Computed values

compound  space group  case  functional  remark  result  measured
tetragonal VO$_{2}$ (vanadium(IV) oxide)  #87  spin-unpolarized  GGA-PBE  -  cell parameter a 10.06 Å; unit cell dimension c 2.856 Å; crystal density 3.815 g/cm³; ⟨d$_{NN}$⟩ 1.846 Å  VO2 (P21/c): density = 4.65 g/cm³; VO2 (VO2 (A_H), I4/m): a = 8.476, c = 3.824 Å
rhombohedral NaYF$_{4}$ (sodium yttrium tetrafluoride)  #166  uniaxial strain ε = +0.5% along [0001]  revTPSS  -  computed E$_{gap}$ 7.1 eV  -
monoclinic Hf$_{2}$LaO$_{7}$Sc  #5  uniaxial strain ε = +0.8% along [010]  CHGNet 0.3.0 (machine-learned potential)  -  E$_{strain}$ 0.153 meV/atom; uniaxial normal stress (compression negative) 0.400 GPa  -
cubic LuY  #221  -  GGA-PBEsol  without LO-TO splitting  highest Γ-point phonon frequency 128 1/cm  -
orthorhombic Be$_{4}$SSe$_{4}$Sn  #44  -  GGA-PBEsol  -  E$_{form}$ -0.6 eV atom⁻¹  -
tetragonal O$_{5}$TiW  #107  at 3 GPa  LDA  -  mean atomic volume 17 Å3/atom  -
trigonal As$_{5}$Ga$_{5}$InSb  #156  -  GGA-PBEsol  -  mean atomic volume 25 Å3/atom  -
rhombohedral Al$_{2}$O$_{3}$Rb$_{2}$S  #166  -  SevenNet-0 (machine-learned potential)  -  arithmetic mean of the Voigt and Reuss shear moduli 28.16 GPa; VRH-averaged elastic modulus E 73.55 GPa; single-crystal elastic constant C11 140.6 GPa; single-crystal elastic constant C12 56.95 GPa; single-crystal elastic constant C13 24.98 GPa; single-crystal elastic constant C33 94.32 GPa  -
monoclinic Cd$_{3}$SeTe$_{2}$  #8  uniaxial strain ε = -0.5% along [001]  bond-order (force field)  -  mean atomic volume 32 Å3/atom  -
Cs4TlNbBr12  R-3m  -  GGA-PBE  -  E$_{form}$ -1.3 eV atom⁻¹  -
rhombohedral Nb$_{2}$Ru$_{3}$Ta$_{3}$  #166  at 3 GPa  GGA-PBE  -  cell parameter a 5.980 Å; unit cell dimension c 12.86 Å; crystal density 12.91 g/cm³; ⟨d$_{NN}$⟩ 2.751 Å; shortest bond length from Ta to its first coordination sphere 2.751 Å; d$_{max}$ from Ta to its first coordination shell 2.990 Å  -
wurtzite HgS  P63mc  -  HSE  -  computed E$_{gap}$ 0.2 eV  HgS (phase not stated): band gap = 2.0 eV (pigment vermilion)